r2SCAN predicts that a neutral vacancy on the Ca sublattice in PtCa2O4 (Cmmm) (supercell of 28 atoms) has an avg. 1NN radial relaxation around the defect (+ outward, − inward) of 0.119 Å and a maximum change in position of a host atom of 0.241 Å.
r2SCAN gives a neutral vacancy on the Ir sublattice (next to 4 Co, 3 Ir and 5 Ni) in Ni3Co5Ir2 (Cm) (supercell of 30 atoms) an avg. 1NN radial relaxation around the defect (+ outward, − inward) of -0.043 Å and a maximum change in position of a host atom of 0.080 Å.
r2SCAN gives a neutral Ir vacancy (site 1 of 3) in Sr2Ir4InGe3 (P-4m2) (30-atom cell) an avg. 1NN radial relaxation around the defect (+ outward, − inward) of -0.084 Å and a maximum change in position of a host atom of 0.115 Å.
r2SCAN predicts that a neutral vacancy on the Cu sublattice in CuPd2La2 (Immm) (supercell of 40 atoms) has an avg. 1NN radial relaxation around the defect (+ outward, − inward) of 0.053 Å and a maximum change in position of a host atom of 0.061 Å.